crystal, space group, system, theory, remark, result
theta-CuAl₂, -, -, HSEsol, -, electronic density of states near the Fermi level (within about 0.4 eV) 0.285 states/eV per atom
Ta₂Zr₃Ge₃, P6₃/mcm, "neutral tantalum vacancy defect, calculated in a cell of 32 atoms", optB88-vdW, -, electronic density of states near the Fermi level (within about 0.4 eV) 0.571 states/eV per atom
ZnN₆, C2, "carbon atom occupying a nitrogen lattice site (site 6 of 8), x_C = 2.08%", HSE06, -, unit-cell edge length a 11.17 Å; unit cell dimension b 5.791 Å; c lattice constant 7.294 Å; mean nearest-neighbor distance d_NN of the dopant site 1.187 Å; volume change per atom 0.263 %
Zn₁₁CoMg, P1̄, -, r2SCAN, -, unit-cell edge length a 5.021 Å; unit cell dimension b 6.479 Å; c lattice constant 6.656 Å
InAt₃, C2/m, "two-dimensional (2D) nanosheet, number of layers: 1", r2SCAN+D3(BJ), -, energy of cleavage 0.20 J/m^2
Mg2InAsN4, Pmn21, -, PET-OMat-S (machine-learned potential), -, Hill shear modulus 71.47 GPa; Hill-averaged Young's modulus 180.3 GPa; maximum zone-centre phonon frequency ω_max of the modelled cell 737.1 cm^-1; Voigt-Reuss-Hill Poisson ratio ν_VRH 0.261; longitudinal sound velocity v_l (polycrystalline) 6.909 km/s; transverse wave speed c_T in a polycrystalline solid 3.928 km/s
ordered Al₁.₅Ga₀.₅S₃, Cm, -, HSE06, -, theoretical bandgap energy 3.94 eV
Cd2ZnS2Te, Imm2, -, r2SCAN, -, E_form -0.72 eV atom⁻¹
GaCuZnBeS₄, I4̄, -, PBEsol, -, theoretical bandgap energy 1.97 eV
AlNdGe₂, P3̄m1, -, MACE-MPA-0 (machine-learned potential), -, E_form -0.50 eV atom⁻¹
ZnScY₂(110) surface, P4mm, t_film = 12.1 Å, HISS, doubtful: it includes the strain energy of another functional's geometry, surface energy γ 1.08 J/m^2
NbPtS3Se, Pm, -, LDA, -, electronic density of states near the Fermi level (within about 0.4 eV) 0.452 states/eV per atom
triclinic copper(II) tungstate(100) surface, -, t_film = 4.6 Å, PBEsol+DMFT, not the ground state, largest long-lived d-shell local moment in the paramagnetic state 0.335 μB; maximum equal-time d-shell moment 0.664 μB
VTiSi₄(001) surface, C2/m, t_film = 7.1 Å, PBEsol, -, electronic density of states near the Fermi level (within about 0.2 eV) 0.398 states/eV per atom
Zn₆Au₃La₂, P31m, "neutral gold vacancy defect, relative to the pure elements, supercell of 33 atoms", r2SCAN, -, defect formation energy 1.56 eV
SnAu(100) surface, Pnma, t_film = 13.0 Å, r2SCAN+rVV10, doubtful, electronic density of states near the Fermi level (within about 0.2 eV) 0.342 states/eV per atom
VSe₂ (vanadium diselenide), P6₃/mmc, "neutral selenium vacancy defect (site 2 of 2), calculated in a cell of 36 atoms", HSE06+D3(BJ), -, electronic density of states near the Fermi level (within about 0.4 eV) 0.124 states/eV per atom; electron spin polarization in an energy window around E_F 65.89 %; M_tot per cell 14.24 μB; maximum local spin moment 1.860 μB
Co2Ag, P-3m1, -, MACE-MPA-0 (machine-learned potential), -, E_form 0.23 eV atom⁻¹
ordered InP₀.₅As₀.₂₅Sb₀.₂₅, I4̄2m, "silicon atom occupying an arsenic lattice site, site fraction 1/4", PBEsol+D3, -, theoretical E_LUMO − E_HOMO 0.000 eV
LaScTa2O8, P2, -, r2SCAN, -, average electron effective mass 2.37 m0
AlInScY, F4̄3m, -, rev-vdW-DF2, -, electronic density of states near the Fermi level (within about 0.2 eV) 0.486 states/eV per atom
Bi₂CuPd₉, P4/mmm, "antimony atom occupying a bismuth lattice site, site fraction 1/4", r2SCAN, -, electronic density of states near the Fermi level (within about 0.4 eV) 0.628 states/eV per atom
Ag₂TbSi₂, I4/mmm, -, r2SCAN, -, net magnetic moment μ 1.19 μB/atom
Sn₃Pd₂RhY₃, P31m, "bismuth atom occupying a tin lattice site, site fraction 1/9", HSE06, doubtful: the cell isn't fully relaxed, energy of substitution 0.42 eV